Formula & Space group & System & Theory & Remark & Result \\
\hline
Cs2NaBiBr6 & P2_1/c, no. 14 & - & r2SCAN+rVV10 & - & absolute value of eQV_zz/h at the sodium nucleus 0.260 MHz; position of the highest-frequency peak in the sodium NQR spectrum 0.131 MHz; electric field gradient V_zz at Bi 0.50 ×10²¹ V/m²; asymmetry parameter of the electric field gradient at Bi 0.60; absolute value of eQV_zz/h at the bismuth nucleus 5.09 MHz; position of the highest-frequency peak in the bismuth NQR spectrum 0.822 MHz \\
Zr6Ru5Cu & Immm, no. 71 & Mössbauer signal from 99Ru nuclei & r²SCAN & - & mean isomer shift δ with respect to metallic ruthenium 0.02 mm/s \\
BiRhO3 & C2/m & - & r²SCAN & - & effective mass of electrons along the crystallographic b axis 0.24 m0; m_n* at 6° to the bc-plane normal 1.3 m0; effective mass m_n* for electrons 6° away from the c axis 4.7 m0 \\
K2RhBr2Cl4 & I4/mmm, no. 139 & - & r2SCAN+rVV10 & - & interband part of Im ε(ω) at a photon energy of 0.5 eV 0.59; interband part of Im ε(ω) at a photon energy of 0.75 eV 0.66; interband part of Im ε(ω) at a photon energy of 1 eV 0.46; interband part of Im ε(ω) at a photon energy of 1.25 eV 0.29; interband part of Im ε(ω) at a photon energy of 1.5 eV 0.25; interband part of Im ε(ω) at a photon energy of 2 eV 0.25 \\
Sm2TmIn3Se6 & C2/m, no. 12 & - & r2SCAN+rVV10 & - & distance between the nearest thulium and selenium atoms 2.83 Å; distance between the nearest samarium and selenium atoms 2.91 Å; distance between the nearest indium and selenium atoms 3.23 Å \\
Sr2Al6O11 & Pnnm & - & r²SCAN & - & C11 241 GPa; C12 74.9 GPa; C13 83.0 GPa; C22 178 GPa; C23 58.7 GPa; C33 279 GPa \\
CrTi(PO4)2 & P1, no. 1 & - & HSE & - & largest unsigned sphere-projected magnetic moment among chromium sites 3.27 μ_B; largest unsigned sphere-projected magnetic moment among titanium sites 0.68 μ_B \\
YGaAl2 & Cmcm & - & r²SCAN & - & Y 4d projected DOS at the Fermi level (states/eV per Y atom) 1.09; Ga 4s projected DOS at the Fermi level (states/eV per Ga atom) 0.041; Ga 4p projected DOS at the Fermi level (states/eV per Ga atom) 0.20; Al 3p projected DOS at the Fermi level (states/eV per Al atom) 0.48 \\
MgGa12Al6 & R-3m, no. 166 & - & r²SCAN & - & volume-normalised absorption cross-section of a small spherical particle in water over 400–700 nm 5.2 μm²/μm³; volume-normalised absorption cross-section of a small spherical particle in water over 700–1350 nm 1.2 μm²/μm³ \\
NbRuRhZn & F-43m & - & r²SCAN & - & elastic shear modulus 100 GPa; Young's modulus E 263 GPa; ν 0.31; calculated density 10.4 g/cc; inverse volume compressibility 235 GPa; A_U 0.15 \\
Hf2Zn2Al & Cmmm, no. 65 & - & r²SCAN & - & L* 77; CIELAB a* 3; CIELAB b* 0.00; CIELAB chroma 3 \\
SrLa2F8 & Cm, no. 8 & - & r²SCAN & elastically unstable & calculated density 5.06 g/cc \\
MgVRhIr & P4mm, no. 99 & - & r²SCAN & - & free-carrier plasma frequency 5.31 eV; root-mean-square Fermi velocity 5.13 ×10⁵ m/s; product of resistivity and mean free path 9.46 ×10⁻¹⁶ Ω m²; ħω_p,min 4.54 eV; maximum plasma energy ħω_p 6.58 eV; best-axis ρλ 6.31 ×10⁻¹⁶ Ω m² \\
NbPd12Sn3 & P4/mmm, no. 123 & - & r²SCAN & - & Nb 4d projected DOS at the Fermi level (states/eV per Nb atom) 0.46; Pd 4d projected DOS at the Fermi level (states/eV per Pd atom) 0.12; Sn 5s projected DOS at the Fermi level (states/eV per Sn atom) 0.007; Sn 5p projected DOS at the Fermi level (states/eV per Sn atom) 0.28 \\
CaGaIrO6 & P-31c & - & r²SCAN & - & Ga 4s orbital occupancy per atom 0.5; mean energy of the filled gallium 4s states measured from the Fermi level -5.70 eV; Ga 4p orbital occupancy per atom 0.6; mean energy of the filled gallium 4p states measured from the Fermi level -4.31 eV; Ir 5d orbital occupancy per atom 5.8; mean energy of the filled iridium 5d states measured from the Fermi level -5.45 eV \\
ordered W0.1875Mo0.8125 & Amm2, no. 38 & - & r²SCAN & - & absorptive part ε_2 of the interband dielectric function averaged from 800 to 2500 nm 19 \\